DFT results

* Nb3Ir (space group Pm-3n), neutral Ir vacancy, Ir-rich: r2SCAN formation energy before geometry optimization 5.50 eV, change in net magnetisation 0.0 μ_B
* Ba2BiInSe5 (space group Cmc21), neutral indium vacancy, at the In-rich extreme: r²SCAN+rVV10 formation energy before geometry optimization 4.99 eV, change in net magnetisation 1 μ_B
* PdTi4V (space group C2/m), neutral titanium vacancy, 4i, frac. coords. 0.34 0 0.67, μ_Ti at the Ti-rich limit: r2SCAN (remark: ends as V on Ti's site beside a vacancy of V) formation energy before geometry optimization 2.75 eV, change in net magnetisation 3.3 μ_B
* Bi4O7 (space group P-1), neutral oxygen vacancy, 2i, frac. coords. 0.29 0.05 0.44, μ_O at the O-rich limit: r2SCAN formation energy before geometry optimization 2.17 eV, change in net magnetisation 0.0 μ_B